Simulation summary

PBE activation and segregation energies in a Korhonen-type stress, solute and void model predicts that Cu–0.16% Zr with a grain size of 80 nm and Σ5(310) grain boundaries has a log10 of the lifetime in hours of 6.36.
PBE activation and segregation energies in a Korhonen-type stress, solute and void model predicts that Cu–0.075% Zr with a grain size of 200 nm and Σ5(310) grain boundaries has a log10 of the lifetime in hours of 6.40.
PBE activation and segregation energies in a Korhonen-type stress, solute and void model gives Cu–0.072% Sn with a grain size of 200 nm and Σ5(310) grain boundaries a log10 of the lifetime in hours of 3.26.
PBE activation and segregation energies in a Korhonen-type stress, solute and void model gives Cu–0.35% Zr with a grain size of 20 nm and Σ5(310) grain boundaries a log10 of the lifetime in hours of 2.96.